{"compound": "Ag2CoCu6Ni6", "space_group": "Fmm2", "method": "GGA-PBEsol", "theoretical band-gap energy [eV]": 0.00}